Computed values

| Crystal | Space group | Case | Theory | Wavenumber below which modes carry 50% of the heat in a polycrystal with 100 nm grains [cm^-1] | Wavenumber below which modes carry 90% of the heat in a polycrystal with 100 nm grains [cm^-1] |
|---|---|---|---|---|---|
| Cd2TeS | R3m | at 300 K | r2SCAN+rVV10 | 37 | 90 |
| matlockite-type samarium oxychloride | - | evaluated at temperature T = 600 K | r2SCAN | 99 | 428 |
| TiV3O8 | P1, #1 | evaluated at temperature T = 300 K | r2SCAN+U | 107 | 313 |
| phe-beryllium phosphorus nitride | - | evaluated at temperature T = 300 K | r2SCAN | 203 | 425 |
| Zn2GeAs4 | Pnma, #62 | evaluated at temperature T = 300 K | r2SCAN | 47 | 99 |
| Al4SnS7 | Pmn21, #31 | evaluated at temperature T = 600 K | r2SCAN | 45 | 185 |
| lithium cuprate | Immm, #71 | evaluated at temperature T = 300 K | r2SCAN | 148 | 320 |
| CrVO4-type TiPO4 | Cmcm | at 600 K | r2SCAN+U | 124 | 293 |